Computed values

MACE-MPA-0 (machine-learned potential) run on HfNbSi2CGe3 (space group Cm) finished: lowest optical phonon frequency at Γ (imaginary shown as negative) = 45.56 1/cm